First-principles data

Crystal	Symmetry	Case	Theory	Remark	Theoretical energy gap [eV]	experiment
BaCrO4	I41/a	-	DFT-HSE06	-	4.1	BaCrO4 (Pnma): band gap = 2.6 eV
trigonal Al₆Te₂Se₃S	P3m1, trigonal	+2% biaxial strain in the (0001) plane	GLLB-SC	-	2.2	-
KCdInCl6	P312	-	DFT-HSE06	-	5.1	-
rhombohedral ScInGaTiO₆	R3, rhombohedral	on the lattice of ScInGaCrO6	DFT-HSE06	doubtful	1.7	-
tetragonal Nb₄Cu₃	I4/mmm, tetragonal	-	DFT-PBEsol	-	0.0	-
Mg2Y2Rh4SnSi3	C2/m	P-1 order with 46% unlike pairs	HISS	-	0.0	-
GaNF	C2/m	-	r²SCAN0	-	4.8	-
Co3Ni3Al5Ge	Cmm2	-	PBEsol+DMFT	-	0.0	-
triclinic C₁₀H₄N₂S₂	P1̄, triclinic	-	DD-r²SCANH	-	3.3	-
rhombohedral NaBrF₂	R3̄m, rhombohedral	at 5 GPa	PBE0	-	3.5	-
In4AlP4Sb	Imm2	-	HSEsol	-	0.9	-
C10H16N4O4	P21/c	at 3 GPa	optPBE-vdW	-	3.0	-
BaInCuS3	Cmcm	-	DFT-HSE06	-	1.5	-
tetragonal Zr₂CoPtCu₂Ga₂	P4̄m2, tetragonal	-	DFT-r2SCAN	-	0.0	-
Co3Ni	P63/mmc	at 8 GPa	vdW-DF-cx	-	0.0	-
monoclinic FeIr₄	C2/m, monoclinic	-1% biaxial strain in the (001) plane	DFT-HSE06	-	0.0	-